Simulation summary

m-hafnium(IV) oxide, C-Cu pair (C_O–Cu_i), charge -1, at a 4-fold site of O, C1 symmetry, atom: the defect's C, with 1 Cu and 4 Hf as neighbours by r²SCAN → on-site force constant along the stiffest axis (all other atoms fixed) 30.2 eV/Å², intermediate principal value of the onsite force-constant tensor Φ_ii (all other atoms clamped) 23.3 eV/Å², lowest eigenvalue of the single-atom Hessian (all other atoms frozen) 15.5 eV/Å²
bixbyite In2O3 (Ia-3), Zr on In's site next to interstitial O, charge +1, C1 symmetry, atom: the defect's O, with 1 O, 1 Zr and 1 In as neighbours by r²SCAN → on-site force constant along the stiffest axis (all other atoms fixed) 29.8 eV/Å², intermediate principal value of the onsite force-constant tensor Φ_ii (all other atoms clamped) 16.2 eV/Å², lowest eigenvalue of the single-atom Hessian (all other atoms frozen) 3.49 eV/Å²
4H-carborundum, O-S pair (O_C–S_C), 4H polytype, charge +2, C1 symmetry, atom: the defect's O, with 3 Si as neighbours by r²SCAN → on-site force constant along the stiffest axis (all other atoms fixed) 22.5 eV/Å², intermediate principal value of the onsite force-constant tensor Φ_ii (all other atoms clamped) 12.0 eV/Å², lowest eigenvalue of the single-atom Hessian (all other atoms frozen) 6.78 eV/Å²
α-quartz silicon(IV) oxide (P3_221), F-vacancy pair (F_O–V_Si), charge 0, C1 symmetry, atom: the defect's F, with 1 Si as neighbours by r²SCAN → on-site force constant along the stiffest axis (all other atoms fixed) 39.0 eV/Å², intermediate principal value of the onsite force-constant tensor Φ_ii (all other atoms clamped) 3.87 eV/Å², lowest eigenvalue of the single-atom Hessian (all other atoms frozen) 3.09 eV/Å²
beta-gallium sesquioxide (C2/m), C-Sn pair (C_O–Sn_Ga), charge -1, at a 4-fold site of O and a 6-fold site of Ga, C1 symmetry, atom: the defect's C, with 3 Ga and 1 Sn as neighbours by r²SCAN → on-site force constant along the stiffest axis (all other atoms fixed) 34.2 eV/Å², intermediate principal value of the onsite force-constant tensor Φ_ii (all other atoms clamped) 23.0 eV/Å², lowest eigenvalue of the single-atom Hessian (all other atoms frozen) 20.3 eV/Å²
diamond cubic Si (Fd-3m), Sb on Si's site next to interstitial N, charge 0, Cs symmetry, atom: the defect's N, with 3 Si as neighbours by r²SCAN → on-site force constant along the stiffest axis (all other atoms fixed) 42.5 eV/Å², intermediate principal value of the onsite force-constant tensor Φ_ii (all other atoms clamped) 16.3 eV/Å², lowest eigenvalue of the single-atom Hessian (all other atoms frozen) 3.08 eV/Å²
alpha-Al2O3 (R-3c), C on Al's site next to interstitial O, charge +2, C1 symmetry, atom: the defect's O, with 1 O and 1 C as neighbours by r²SCAN → on-site force constant along the stiffest axis (all other atoms fixed) 38.4 eV/Å², intermediate principal value of the onsite force-constant tensor Φ_ii (all other atoms clamped) 28.8 eV/Å², lowest eigenvalue of the single-atom Hessian (all other atoms frozen) 7.71 eV/Å²
beta-Si3N4 (P63/m), interstitial H, charge +1, C3 symmetry, atom: the defect's H, with 1 N as neighbours by r²SCAN → on-site force constant along the stiffest axis (all other atoms fixed) 20.4 eV/Å², intermediate principal value of the onsite force-constant tensor Φ_ii (all other atoms clamped) 6.78 eV/Å², lowest eigenvalue of the single-atom Hessian (all other atoms frozen) 6.74 eV/Å², harmonic ZPE(H) − ZPE(D) 90 meV
monoclinic zirconium(IV) oxide, N-N pair (N_O–N_O), charge +4, at a 3-fold site of O, C1 symmetry, atom: one of the defect's two N, with 1 N and 3 Zr as neighbours by r²SCAN → on-site force constant along the stiffest axis (all other atoms fixed) 134.0 eV/Å², intermediate principal value of the onsite force-constant tensor Φ_ii (all other atoms clamped) 6.19 eV/Å², lowest eigenvalue of the single-atom Hessian (all other atoms frozen) 3.23 eV/Å²
MgO (Fm-3m), B on Mg's site next to a vacancy of O, charge +3, Cs symmetry, atom: the defect's B, with 3 O and 3 Mg as neighbours by r²SCAN → on-site force constant along the stiffest axis (all other atoms fixed) 43.2 eV/Å², intermediate principal value of the onsite force-constant tensor Φ_ii (all other atoms clamped) 40.3 eV/Å², lowest eigenvalue of the single-atom Hessian (all other atoms frozen) 17.4 eV/Å²
tetragonal hafnium(IV) silicate (I4_1/amd), Al-P pair (Al_Si–P_Si), charge 0, Cs symmetry, atom: the defect's P, with 4 O as neighbours by r²SCAN → on-site force constant along the stiffest axis (all other atoms fixed) 74.4 eV/Å², intermediate principal value of the onsite force-constant tensor Φ_ii (all other atoms clamped) 57.2 eV/Å², lowest eigenvalue of the single-atom Hessian (all other atoms frozen) 55.8 eV/Å²
cubic diamond (carbon), O interstitial (O_i), charge 0, C2 symmetry, atom: the defect's O, with 2 C as neighbours by r²SCAN → on-site force constant along the stiffest axis (all other atoms fixed) 147.3 eV/Å², intermediate principal value of the onsite force-constant tensor Φ_ii (all other atoms clamped) 33.9 eV/Å², lowest eigenvalue of the single-atom Hessian (all other atoms frozen) 5.54 eV/Å²
wurtzite GaN (P63mc), Al on Ga's site next to interstitial H, charge +1, Cs symmetry, atom: the defect's H, with 1 N and 1 Ga as neighbours by r²SCAN → on-site force constant along the stiffest axis (all other atoms fixed) 44.1 eV/Å², intermediate principal value of the onsite force-constant tensor Φ_ii (all other atoms clamped) 1.22 eV/Å², lowest eigenvalue of the single-atom Hessian (all other atoms frozen) 1.09 eV/Å², harmonic ZPE(H) − ZPE(D) 80 meV
anatase TiO2 (I41/amd), Al on Ti's site next to interstitial H, charge 0, C1 symmetry, atom: the defect's Al, with 6 O and 1 H as neighbours by r²SCAN → on-site force constant along the stiffest axis (all other atoms fixed) 19.1 eV/Å², intermediate principal value of the onsite force-constant tensor Φ_ii (all other atoms clamped) 17.6 eV/Å², lowest eigenvalue of the single-atom Hessian (all other atoms frozen) 15.8 eV/Å²
h-BN (P63/mmc), interstitial H next to interstitial H, at the measured lattice, charge 0, nearly C2h symmetry, atom: the other of the defect's two H, with 1 H as neighbours by r²SCAN → on-site force constant along the stiffest axis (all other atoms fixed) 37.2 eV/Å², intermediate principal value of the onsite force-constant tensor Φ_ii (all other atoms clamped) 2.70 eV/Å², lowest eigenvalue of the single-atom Hessian (all other atoms frozen) 0.48 eV/Å², harmonic ZPE(H) − ZPE(D) 62 meV
aluminium nitride, C-H pair (C_N–H_i), charge 0, Cs symmetry, atom: the defect's H, with 1 C as neighbours by r²SCAN → on-site force constant along the stiffest axis (all other atoms fixed) 32.3 eV/Å², intermediate principal value of the onsite force-constant tensor Φ_ii (all other atoms clamped) 2.47 eV/Å², lowest eigenvalue of the single-atom Hessian (all other atoms frozen) 2.23 eV/Å², harmonic ZPE(H) − ZPE(D) 80 meV
zinc-blende SiGe (F-43m), interstitial F next to interstitial H, an ordered alloy, charge 0, C3v symmetry, atom: the defect's F, with 1 Si as neighbours by r²SCAN → on-site force constant along the stiffest axis (all other atoms fixed) 17.5 eV/Å², intermediate principal value of the onsite force-constant tensor Φ_ii (all other atoms clamped) 4.95 eV/Å², lowest eigenvalue of the single-atom Hessian (all other atoms frozen) 4.93 eV/Å²
sinoite (disilicon dinitride oxide), B-H pair (B_Si–H_i), charge 0, C1 symmetry, atom: the defect's B, with 3 N as neighbours by r²SCAN → on-site force constant along the stiffest axis (all other atoms fixed) 37.9 eV/Å², intermediate principal value of the onsite force-constant tensor Φ_ii (all other atoms clamped) 37.3 eV/Å², lowest eigenvalue of the single-atom Hessian (all other atoms frozen) 12.1 eV/Å²
2H-moly disulfide (P6_3/mmc), O-W pair (O_S–W_Mo), 2H polytype, at the measured lattice, charge 0, Cs symmetry, atom: the defect's O, with 1 W and 2 Mo as neighbours by r²SCAN → on-site force constant along the stiffest axis (all other atoms fixed) 16.6 eV/Å², intermediate principal value of the onsite force-constant tensor Φ_ii (all other atoms clamped) 13.4 eV/Å², lowest eigenvalue of the single-atom Hessian (all other atoms frozen) 12.6 eV/Å²